Simulation summary

GeSi3C6 (space group R3m), at 0.5 GPa by rev-vdW-DF2 → a 2.813 Å, c lattice constant 44.29 Å, density ρ 3.758 g cm⁻³, mean nearest-neighbour (NN) spacing 1.743 Å, minimum distance from Si to its nearest neighbors 1.818 Å, maximum first-shell Si–neighbour separation r_max 2.385 Å
Ga2TeSe (space group P3m1) by r2SCAN+D3(BJ) → a 3.920 Å, c lattice constant 32.91 Å, density ρ 5.246 g cm⁻³, mean nearest-neighbour (NN) spacing 2.496 Å, minimum distance from Ga to its nearest neighbors 2.416 Å, maximum first-shell Ga–neighbour separation r_max 2.624 Å
Ga2AlAs3 (space group P3m1) by DFT-PBEsol → a 3.996 Å, c lattice constant 19.75 Å, density ρ 4.757 g cm⁻³, mean nearest-neighbour (NN) spacing 2.451 Å, minimum distance from As to its nearest neighbors 2.450 Å, maximum first-shell As–neighbour separation r_max 2.470 Å
Hg3Bi2 (space group P-3m1) by DFT-PBE (remark: doubtful) → a 4.455 Å, c lattice constant 9.972 Å
ceria (CeO2) (space group Fm-3m) by DFT-PBE → a 5.464 Å, density ρ 7.009 g cm⁻³, mean nearest-neighbour (NN) spacing 2.366 Å, minimum distance from Ce to its nearest neighbors 2.366 Å, maximum first-shell Ce–neighbour separation r_max 2.366 Å [measured: a = 5.411 Å (cerianite), density 7.1 g/cm³]
Zr2Cr2Ni2Si5 (space group Ibam) by DFT-PBE → a 7.471 Å, b lattice parameter 15.97 Å, c lattice constant 5.109 Å
IrMoO5 (space group Amm2), (001) plane strained biaxially by +1.2% by DFT-r2SCAN → a 3.807 Å, b lattice parameter 3.971 Å, c lattice constant 12.32 Å, density ρ 6.562 g cm⁻³, mean nearest-neighbour (NN) spacing 1.900 Å, minimum distance from O to its nearest neighbors 1.770 Å
HfTi3Si2Ge2 (space group Pm), at 3 GPa by DFT-PBEsol → a 5.065 Å, b lattice parameter 3.675 Å, c lattice constant 6.594 Å, density ρ 7.082 g cm⁻³, mean nearest-neighbour (NN) spacing 2.518 Å, minimum distance from Si to its nearest neighbors 2.460 Å
WTiSi2 (space group Pmc21), -1% [001] uniaxial strain by DFT-PBEsol → a 3.946 Å, b lattice parameter 4.822 Å, c lattice constant 5.932 Å, density ρ 8.470 g cm⁻³, mean nearest-neighbour (NN) spacing 2.490 Å, minimum distance from W to its nearest neighbors 2.506 Å
Ta10Ge3Si3 (space group Fmm2), +2.4% uniaxial strain along [100] by DFT-PBE → a 9.574 Å, b lattice parameter 11.95 Å, c lattice constant 9.296 Å, density ρ 13.18 g cm⁻³, mean nearest-neighbour (NN) spacing 2.622 Å, minimum distance from Ge to its nearest neighbors 2.494 Å
B3NPAs (space group Cm), at 10 GPa by DFT-PBEsol → a 15.67 Å, b lattice parameter 3.022 Å, c lattice constant 5.264 Å, density ρ 4.301 g cm⁻³, mean nearest-neighbour (NN) spacing 1.728 Å, minimum distance from As to its nearest neighbors 1.893 Å
Sr2HfTiO6 (space group Pmm2), (001) plane strained biaxially by +3% by DFT-r2SCAN → a 4.147 Å, b lattice parameter 8.210 Å, c lattice constant 3.989 Å, density ρ 6.084 g cm⁻³, mean nearest-neighbour (NN) spacing 2.128 Å, minimum distance from Sr to its nearest neighbors 2.739 Å
TaNbMo2Co8 (space group P3m1), +2% uniaxial strain along [1-100] by DFT-PBEsol → a 4.719 Å, c lattice constant 7.570 Å, density ρ 10.79 g cm⁻³, mean nearest-neighbour (NN) spacing 2.428 Å, minimum distance from Mo to its nearest neighbors 2.661 Å, maximum first-shell Mo–neighbour separation r_max 2.872 Å
Co4Hf4Ge7 (space group I4/mmm), (001) plane strained biaxially by +1% by DFT-PBE → a 13.33 Å, c lattice constant 5.182 Å, density ρ 10.51 g cm⁻³, mean nearest-neighbour (NN) spacing 2.549 Å, minimum distance from Ge to its nearest neighbors 2.446 Å, maximum first-shell Ge–neighbour separation r_max 3.142 Å
Li3Fe4CdO8 (space group C2/m) by PBE+U → a 10.51 Å, b lattice parameter 6.082 Å, c lattice constant 6.226 Å, angle between the a and c axes of the conventional cell 125.2 deg
SnO (stannous oxide) (space group Pmn21) by PBE+D3(BJ) → a 3.347 Å, b lattice parameter 5.718 Å, density ρ 5.977 g cm⁻³, mean nearest-neighbour (NN) spacing 2.149 Å, minimum distance from O to its nearest neighbors 2.149 Å, maximum first-shell O–neighbour separation r_max 2.163 Å [measured: SnO (P4/nmm): density 6.45 g/cm³ (given as specific gravity)]